Simulation summary

Crystal  Case  Method  Remark  Result
*C2H5 → *CH3CH + *H over Ru(10-11)  -  rev-vdW-DF2  this method missed its lab check  intrinsic activation energy of the surface step, from the adsorbed reactant 0.26 eV
fragmentation of a C6 chain adsorbed on Mo(110) into 2 surface-bound CCC species  chain-C6: a chain of bare carbon atoms  r2SCAN+rVV10//rev-vdW-DF2  the same calculation in rev-vdW-DF2 missed its lab check  intrinsic activation energy of the surface step, from the adsorbed reactant 1.45 eV
surface reaction CCHCO_ads → CHC_ads + CO_ads over Rh(111)  -  RPBE//rev-vdW-DF2  -  intrinsic activation energy of the surface step, from the adsorbed reactant 0.41 eV
CO* → C* + O* on C-precovered Ir(111) (3.9 C atoms/nm²)  surface cell area 1.03 nm²  rev-vdW-DF2  this method missed its lab check on clean surfaces' barriers; the barrier may be too high, as the path starts above the reactants' lowest state; the search may have missed a lower arrangement of the layer  intrinsic activation energy of the surface step, from the adsorbed reactant 3.86 eV; reverse barrier height, Eb,rev, from products at infinite separation on the surface 1.50 eV; Ea,app (from the gas-phase reactant) 1.82 eV; change in transition-state energy from the clean surface, with both energies relative to the gas 0.88 eV